| compound | symmetry | theory | remark | result |
|---|---|---|---|---|
| trigonal ordered MgI₁.₇₅Br₀.₂₅ | P3m1, No. 156 | PBE+D3(BJ) | - | ε_∞ (isotropic average) 4.236; orientationally averaged refractive index in the long-wavelength limit 2.058; double refraction (n_e − n_o) -0.114 |
| cubic ordered Na₁.₇₅Li₀.₂₅Se | P-43m, No. 215 | PBE+D3 | - | ε_∞ (isotropic average) 3.949; orientationally averaged refractive index in the long-wavelength limit 1.987; double refraction (n_e − n_o) 0.000 |
| orthorhombic TiGeO₄ | Cmmm, No. 65 | PBEsol | doubtful | ε_∞ (isotropic average) 5.975; orientationally averaged refractive index in the long-wavelength limit 2.444 |
| orthorhombic ordered Sc₀.₈In₀.₂N | Immm, No. 71 | PBEsol | doubtful | ε_∞ (isotropic average) 10.46; orientationally averaged refractive index in the long-wavelength limit 3.234 |
| cubic ordered Cs₀.₂₅Rb₀.₇₅F | Pm-3m, No. 221 | r2SCAN | - | ε_∞ (isotropic average) 2.102; orientationally averaged refractive index in the long-wavelength limit 1.450; double refraction (n_e − n_o) 0.000 |
| trigonal Al₅GaP₆ | P31m, No. 157 | PBE | - | ε_∞ (isotropic average) 8.539; orientationally averaged refractive index in the long-wavelength limit 2.922 |
| rhombohedral BaCaPt₃O₈ | R3m, No. 160 | LDA | doubtful | ε_∞ (isotropic average) 6.066; orientationally averaged refractive index in the long-wavelength limit 2.463 |
| tetragonal ordered Si₂.₅Ge₀.₅N₄ | I-4, No. 82 | PBEsol | - | ε_∞ (isotropic average) 4.901 |